Simulation summary

| formula | symmetry | functional | formation energy per atom [eV per atom] |
|---|---|---|---|
| tetragonal SrRh2P4 | I4/mmm, #139 | DFT (r2SCAN) | -0.86 |
| monoclinic Ba2SnSbP | P2_1/m, #11 | r²SCAN+rVV10 | -0.99 |
| Ca2In3Ga | P3m1 | DFT (r2SCAN) | -0.57 |
| triclinic K4SnGeSe6 | P1, #1 | r²SCAN+rVV10 | -1.02 |
| tetragonal RbKMg2H6 | P4/mmm, #123 | DFT (r2SCAN) | -0.34 |
| SrPd2Al10 | Cmcm | DFT (r2SCAN) | -0.39 |
| tetragonal La2Ir4GaGe3 | P-4m2, #115 | DFT (r2SCAN) | -0.87 |
| monoclinic La2NiAg | P2_1/m, #11 | DFT (r2SCAN) | -0.27 |
| monoclinic Li2Mg3MnO6 | C2/m, #12 | r²SCAN+U | -2.58 |
| monoclinic Ag4In3Sn2 | C2/m, #12 | DFT (r2SCAN) | 0.07 |
| monoclinic NaYP4O12 | P2_1/c, #14 | DFT (r2SCAN) | -2.65 |
| tetragonal BiMnRhO6 | P4_2nm, #102 | r²SCAN+U | -1.27 |
| LaRh2GaAs | P4/nmm | DFT (r2SCAN) | -0.99 |
| orthorhombic ErWC2 | Pnma, #62 | DFT (r2SCAN) | -0.44 |
| tetragonal Mg4Pt5In | P4/mmm, #123 | DFT (r2SCAN) | -0.82 |
| hexagonal YSc5Ga3 | P6_3/mcm, #193 | DFT (r2SCAN) | -0.51 |
| tetragonal MoMn2GaN | P4/mmm, #123 | DFT (r2SCAN) | -0.38 |
| rhombohedral Tl4Sc3NpTe8 | R-3m, #166 | r²SCAN+rVV10 | -1.05 |
| hexagonal Ta3AsS3 | P6_3/m, #176 | DFT (r2SCAN) | -0.99 |
| YAu3Zn2 | P63/mmc | DFT (r2SCAN) | -0.57 |
| CaAg2SiTe4 | I-42m | r²SCAN+rVV10 | -0.46 |
| rhombohedral Y4MgRu2Zn | R-3m, #166 | DFT (r2SCAN) | -0.28 |
| tetragonal CaLa2CBi | P4/mmm, #123 | r²SCAN+rVV10 | -0.65 |
| Rh2FeSi | I4/mmm | DFT (r2SCAN) | -0.56 |